compound & symmetry & theory & density [g/cm3] & decomposition energy ΔE$_d$ (compound minus competing phases) [meV atom⁻¹] & cohesion energy [eV per atom] & DOS at the Fermi level [per eV per atom] \\
\hline
CsHfSbTe & R3m, rhombohedral & r²SCAN+rVV10 & 6.76 & 119 & 4.05 & 0.03 \\